Simulation summary

According to DFT (PBEsol), SiGeO4 in I41md (-1% uniaxial strain along [001]) has a calculated smallest direct gap of 3.129 eV.

According to r2SCAN meta-GGA, orthorhombic KNbO3 (initial space group Amm2) has a calculated smallest direct gap of 3.263 eV.